DFT results

At the HSE level, interstitial Be diffusion in θ-alumina (path: the lowest for long-range travel along one line, charge +2) (remark: a rival form or path lies close; not checked against measurements) shows a migration volume (positive if pressure raises the barrier) of -0.8 Å³, a slope of the migration barrier with tensile biaxial strain in the (001) plane of 123 meV/% and a slope of the migration barrier with tensile strain under uniaxial stress along [100] of 107 meV/%.